Calculated properties

[r²SCAN+U+rVV10] TlCdCo2Cl8 (P-1): average net Bader charge per Tl atom = 0.82 e, average net Bader charge per Cd atom = 1.24 e, average net Bader charge per Co atom = 1.29 e, average net Bader charge per Cl atom = -0.58 e
[r2SCAN meta-GGA] GdRh3 (P63/mmc): average net Bader charge per Gd atom = 1.58 e, average net Bader charge per Rh atom = -0.53 e